At the r2SCAN on HSE06 geometries level, interstitial Cd in diamond cubic Si (space group Fd-3m) (charge +1, spin 1/2, about Td symmetry, nucleus: Si with 4 Si at 2.35 Å, 9.73 Å from the atom with the most spin, mean of 12 alike) (remark: this charge is never the stable one; probably depends on the cell's size; the isotropic part lacks core polarization) shows an isotropic hyperfine constant a(²⁹Si) of -3.75 MHz and an anisotropic ²⁹Si hyperfine constant b (A∥ = a + 2b) of -0.32 MHz.